Relaxed structures from a DFT study of the etch step *Hf + *OH + HF(g) → *Hf-F + H2O(g) (HF turning OH into H2O) on amorphous HfO2 with 6.7 OH per nm²

They can include metastable forms and reference structures, such as a clean host or a free molecule. Learned potentials proposed many of the starting structures, and made any amorphous part.

A slab (FH13Hf28O62), relaxed in r2SCAN+rVV10 with the first 49 atoms held:
104
Lattice="11.0452 0 0 -0.3012 10.8186 0 0 0 27.5" pbc="T T F"
H 3.936 6.808 6
O 4.147 7.473 6.655
H 0.503 1.544 7.021
H 2.618 3.776 7.005
O 1.034 0.885 7.479
O 1.971 3.436 7.627
H 6.892 8.544 7.691
O 1.544 9.102 7.869
O 9.528 8.735 8.066
Hf 3.057 7.979 8.209
H 4.377 10.627 8.22
O 2.018 6.307 8.3
O 4.565 9.685 8.312
O 6.901 8.257 8.61
Hf -0.088 9.996 8.559
O 10.165 4.413 8.75
Hf 2.333 1.742 8.914
O 4.261 1.958 8.916
Hf 1.026 4.792 8.981
H 6.879 6.044 8.958
O 9.872 0.572 9.287
O 6.962 5.309 9.578
O 7.571 2.533 9.751
Hf 8.725 8.243 9.782
O 1.72 0.124 9.932
Hf 5.617 9.168 10.042
O 1.548 3.061 10.13
Hf 8.717 4.309 10.109
O 3.958 7.954 10.117
Hf 5.618 2.347 10.356
O 9.403 6.454 10.389
O 10.53 9.066 10.431
O 5.564 0.263 10.567
Hf 8.797 1.012 10.78
O 7.66 9.826 10.836
O 0.983 5.385 10.872
O 5.046 4.194 10.951
O 6.887 7.56 10.973
O 9.74 2.813 11.215
Hf 6.206 5.764 11.69
O 1.466 8.172 11.661
Hf 0.733 10.249 11.7
Hf -0.152 6.857 11.828
Hf 0.517 3.438 11.92
O 7.726 4.499 11.956
O 4.279 2.079 12.061
O 6.846 1.814 12.203
Hf 3.387 7.977 12.179
O 5.192 9.052 12.168
O 9.956 0.162 12.263
O 0.979 1.476 12.338
O 4.173 6.112 12.328
O 2.798 10.177 12.549
Hf 5.153 0.3 12.636
O 10.297 5.037 12.595
Hf 7.384 8.696 12.744
Hf 4.026 4.005 12.767
O 9.408 8.09 12.791
O 2.089 3.866 13.159
O 6.736 6.884 13.468
O 6.69 10.458 13.488
Hf 7.479 3.125 13.612
O 5.772 4.245 13.614
O 0.452 9.902 13.729
O 0.395 6.868 13.915
Hf 10.788 1.06 13.989
O -0.073 3.152 14.228
O 3.021 8.108 14.241
O 8.859 1.724 14.261
O 4.432 0.154 14.533
Hf 10.226 5.151 14.58
O 8.28 4.7 14.805
Hf 10.159 8.594 14.751
O 7.942 8.762 14.833
Hf 2.251 10.085 14.761
H 5.794 4.888 14.92
O 3.204 5.193 15.005
Hf 7.913 0.127 15.14
O 1.57 1.222 15.07
O 6.562 1.862 15.091
Hf 1.858 3.32 15.159
O 3.898 2.853 15.303
Hf 7.427 6.695 15.378
Hf 1.931 6.8 15.369
O 9.63 10.517 15.391
O 9.466 6.837 15.615
O 0.75 5.047 15.816
O 5.874 5.33 15.842
O 0.999 8.614 15.86
Hf 4.935 1.322 16.097
O 3.116 10.677 16.71
O 6.248 10.698 16.709
Hf 4.187 4.653 16.779
O 6.676 7.659 16.966
H 6.162 9.772 17.006
O 2.351 3.586 17.242
O 2.981 6.449 17.162
H 2.519 10.729 17.461
O 5.058 2.809 17.596
H 1.678 4.155 17.632
H 6.163 7.152 17.607
H 3.132 6.926 17.981
H 5.558 2.947 18.404
F 4.947 5.374 18.452
